Computed values

Compound & Symmetry & Case & Method & Density of states within about 0.4 eV of the Fermi energy [states/eV per atom] \\
\hline
In3AlGa2N5As & Cm, No. 8 & - & DFT-HSE06 & 0.050 \\
Ta2V3W & R-3m, No. 166 & neutral vanadium-on-W antisite defect, simulation box of 24 atoms & DFT-HSE06 & 0.711 \\
Ag5In & P-62m, No. 189 & Pb_In defect, site fraction 1/6 & r²SCAN+SOC & 0.279 \\
copper germanium telluride & Imm2, No. 44 & - & PBEsol+SOC & 0.229 \\